| Formula | Case | Theory | Remark | Result |
|---|---|---|---|---|
| gas-phase reaction SeH(NCO) → Se + HNCO | - | CCSD(T)//PBE0-D3(BJ) | not checked against measurements; the products need a change of spin | single-step enthalpy barrier at 298 K 175.7 kJ mol⁻¹ |
| amorphous ZrF4 | reaction Zr* + 4 F* + CH4(g) → Zr vacancy + ZrF3(CH3)(g) + HF(g) at a top Zr atom (originally bonded to 6 F), 1.39 nm² cell | r2SCAN+rVV10 | this method missed its lab check on which materials etch; one site of one small amorphous model | net reaction energy per atom removed 5.36 eV |
| boron-doped TiO2 anatase (2 B in place of titanium and 1 vacant oxygen site in 8 formula units) | energetically preferred among sampled configurations, mechanically free, P1 structure | HSE06 on r2SCAN+rVV10 geometries | not checked against measurements; the anatase cell is probably only metastable | calculated bandgap energy 3.72 eV |
| amorphous SiO2 with 4.1 OH groups/nm² | C atom (in C4H13N2Si; bonded to 3 H and N; one of 4 alike) of the adsorbed product of the step O-H* + SiH(NMe2)3 → O-SiH(NMe2)2* + HNMe2, adsorbed at an areal density of 0.69/nm² | PBEsol ΔSCF on r2SCAN+rVV10 geometries | not checked against measurements; one small patch, and a learned potential made the glass; the surface is metastable, as it has a lower form; the product may have lower forms | C 1s binding energy shift with respect to C bound to 3 H and one N in gaseous tris(dimethylamino)silane 0.14 eV |
| the reaction N(CH3)2* + N2H4* → HN(CH3)2* + NH2NH* on N/Ti-terminated TiN(100) | - | harmonic transition-state theory on RPBE//rev-vdW-DF2 | a lower minimum than the products' lies just after the saddle | log10 of the reverse rate constant in s⁻¹ at 300 °C, per site at unit coverages 11.2 |
| initially bare Ge(100), with buckled dimers (p(2×2)), after adsorbing 7.8 F per nm² | reaction 1/2 F2(g) → F(surface), 1.28 nm² cell | RPBE//r2SCAN+rVV10 | r2SCAN+rVV10 missed its lab check on metals; a rebuilt layer, which a real surface needn't reach | cumulative average reaction energy up to this coverage, starting from zero -3.20 eV; incremental reaction energy, averaged from 6.2 per nm² up to this coverage -2.87 eV |
| Cu2O(100) with a bridging OH density of 5.6 nm⁻², as a model of the native oxide on Cu | reaction [C2H5O]* + Hf(NMe2)4 → NMe2* + [C2H5O]Hf(NMe2)3 (Hf(NMe2)4 = tetrakis(dimethylamido)hafnium) at a full inhibitor layer of ethanol (bound by EtOH + OH* → C2H5O* + H2O; 5.6 per nm²), 1.43 nm² surface unit cell | rev-vdW-DF2//r2SCAN+rVV10 | not checked against measurements; in the adsorbed product the ligand only bridges to the surface | ΔE_r for forming the adsorbed products from the non-interacting reactants 1.50 eV |
| O-loss channel forming RhF⁻ in DEA to gaseous RhOF | - | CCSD(T)//ωB97X-D3(BJ) | not checked against measurements; some of this molecule's thresholds have a large triples correction; a ground state's spin is unsure | thermodynamic threshold (T = 0 K) 2.95 eV |